First-principles data

Q: What does DFT-HSE06 give for trigonal Nb3VW2 (P3m1)?
A: The computed VBM–CBM gap is 0.00 eV.

Task: estimate the SevenNet-0 (machine-learned potential) result for tetragonal ordered Sc2Hf0.5Ti0.5Co3 (I4/mmm).
Answer: formation energy -0.42 eV/atom

Task: estimate the LMBJ result for trigonal LiRuF6 (P312) (+1% biaxial strain in the (11-20) plane).
Answer: net magnetization 0.38 μB per atom

Task: estimate the DFT (LDA) result for rhombohedral MgGe2 (R-3m) (on the lattice of MgSi2).
Answer: electronic DOS in a window of about ±0.2 eV centered on the Fermi energy 0.311 states/eV per atom and mean Fermi velocity ⟨v_F⟩ 7.721 10⁵ m/s